Compound  Case  Functional  Remark  Result
reaction Ru(CH2CHCHCH2)(PhEt)* → Ru(CH2CHCHCH2)* + PhEt* on Ru(0001) precovered with 3.8 NH per nm²  1.59 nm² cell, PhEt: ethylbenzene  harmonic transition-state theory on r2SCAN+rVV10//rev-vdW-DF2  the same calculation in rev-vdW-DF2 missed its lab check on clean surfaces' barriers; may be too fast, as any rise to the separated fragments isn't counted  log10 of the reactive sticking coefficient at 300 °C, neglecting site blocking by the layer 0.0
the reaction SiH2I2* → SiHI2* + H* on Si-terminated CoSi2(111) precovered with 4.0 (Cp) per nm²  1.49 nm² cell  harmonic transition-state theory on RPBE//rev-vdW-DF2  -  log10 of the reactive sticking coefficient at 300 °C, neglecting site blocking by the layer -21.0
the reaction Rh(cod)(Cp)* → Rh(Cp)* + cod* on Rh(111) precovered with 5.1 O per nm²  1.57 nm² cell, cod: 1,5-cyclooctadiene  harmonic transition-state theory on rev-vdW-DF2  this method missed its lab check on clean surfaces' barriers; any barrier to entering the layer is left out; DFT didn't follow the whole path; may be too fast, as any rise to the separated fragments isn't counted  log10 of the reactive sticking coefficient at 300 °C, neglecting site blocking by the layer -7.1
dissociation of adsorbed NH3 into adsorbed NH2 and H on (CH3)3CN-precovered Mo(110) (1.7 (CH3)3CN per nm²)  slab cell with a surface area of 1.75 nm²  harmonic transition-state theory on RPBE//rev-vdW-DF2  any barrier to entering the layer is left out  log10 of the reactive sticking coefficient at 300 °C, neglecting site blocking by the layer -4.7
the reaction Ru(acac)2(CO)2* → Ru(acac)2(CO)* + CO* on Al-terminated RuAl(100) precovered with 1.9 acac per nm²  1.61 nm² cell, acac: acetylacetonate  harmonic transition-state theory on RPBE//rev-vdW-DF2  the barrier may be too high, as the path starts above the reactants' lowest state; the saddle has no imaginary mode on a rigid slab; any barrier to entering the layer is left out; may be too fast, as any rise to the separated fragments isn't counted  log10 of the reactive sticking coefficient at 300 °C, neglecting site blocking by the layer -22.0
the reaction SiF4* → SiF3* + F* on Ir(211) precovered with 16.4 Si per nm²  1.09 nm² cell  harmonic transition-state theory on RPBE//rev-vdW-DF2  the layer is metastable  log10 of the reaction probability per gas-surface collision at 300 °C -13.4
reaction Cu(acac)2* → Cu(CH3C(O)CHC(CH2)O)(acac)* + H* on Al-terminated θ-CuAl2(001)  acac: acetylacetonate  harmonic transition-state theory on optB88-vdW//rev-vdW-DF2  the same calculation in rev-vdW-DF2 missed its lab check on barriers; it probably has a faster way to split  log10 of the reaction probability per gas-surface collision at 300 °C 0.0
reaction Ni(acac)2* → Ni(CH3C(O)CC(CH3)O)(acac)* + H* on Al/Ni-terminated NiAl(110) precovered with 1.2 acac per nm²  1.64 nm² cell, acac: acetylacetonate  harmonic transition-state theory on RPBE//rev-vdW-DF2  any barrier to entering the layer is left out; may be too fast, as any rise to the separated fragments isn't counted  log10 of the reactive sticking coefficient at 300 °C, neglecting site blocking by the layer -29.9
reaction Ti(N(CH3)2)4* → Ti(CH3NCH2)(N(CH3)2)3* + H* on Si-terminated C54-TiSi2(111) precovered with 17.6 Ti per nm²  slab cell with a surface area of 1.82 nm²  harmonic transition-state theory on r2SCAN+rVV10//rev-vdW-DF2  the same calculation in rev-vdW-DF2 missed its lab check on clean surfaces' barriers; the barrier may be too high, as the path starts above the reactants' lowest state; the program warned about an electronic state; may be too fast, as any rise to the separated fragments isn't counted  log10 of the reaction probability per gas-surface collision at 300 °C 0.0
reaction HN(CH3)2* → N(CH3)2* + H* on Si-terminated tetragonal MoSi2(112) precovered with 2.4 N(CH3)2 per nm²  slab cell with a surface area of 1.24 nm²  harmonic transition-state theory on RPBE//rev-vdW-DF2  any barrier to entering the layer is left out  log10 of the reactive sticking coefficient at 300 °C, neglecting site blocking by the layer -11.0